Calculated properties

1. β-Si3N4(0001) with 6.0 NH2 and 6.0 NH per nm², etch step (*N)SiF3 + HF(g) → *NH + SiF4(g) (HF breaking the last Si-N back bond; once the site has reacted with 2 HF; the site also has a dative bond), 1.50 nm² cell: rev-vdW-DF2//r²SCAN+rVV10 (remark: not checked against measurements; other bonds change too; the by-product is still bonded; the reference surface relaxed to a lower form) reaction energy before product desorption, relative to the separated reactants -1.26 eV, E_des(product) 0.64 eV
2. clean NiSi(010) surface (indexed in Pnma with b as the shortest axis), O atom (bonded to H and C, and to Si of the surface) of intact adsorbed tBuOH, areal coverage of 0.89 per square nanometer: RPBE ΔSCF on r²SCAN+rVV10 geometries (remark: its lab check passed, but had no case like this; the thin slab distorts; the surface is metastable, as it has a lower form) binding energy of the O 1s photoemission line (zero at the Fermi level, calibrated using one measured line) 533.62 eV
3. W-substituted BaTiO₃ perovskite (1 W replacing Ti, 1 Ba vacancy, 8-f.u. cell), lowest-energy configuration found, zero stress, space group R3m, pseudocubic axes with a ≤ b ≤ c: PBEsol on r²SCAN+rVV10 geometries (remark: not checked against measurements) mean Born effective charge Z*_aa of W 8.74 e, mean Born charge of tungsten in the b direction 8.74 e, mean W Born charge Z* parallel to the c axis 8.74 e, mean Born effective charge Z*_aa of O -3.02 e, mean Born charge of oxygen in the b direction -3.02 e, mean O Born charge Z* parallel to the c axis -3.02 e
4. adsorbate-free Cu₂O(111), reaction CuCl(py)* + pyridine(g) → CuCl(py)2* (py = pyridine) at a top Cu atom (originally bonded to 1 O), simulation cell with a 1.24 nm² cross-section parallel to the surface: RPBE//r²SCAN+rVV10 (remark: not checked against measurements; another spin state is close in energy; crowded by its periodic images; its electronic state is in doubt) reaction energy of ligand uptake 0.13 eV